Computed values

compound, space group, case, method, total energy with respect to the NaCl-type structure [meV/atom]
orthorhombic CaO, Cmcm, -, rigid-ion Morse (force field), 109.5
hexagonal SrO, P6_3/mmc, starting prototype: wurtzite, WC, 91.32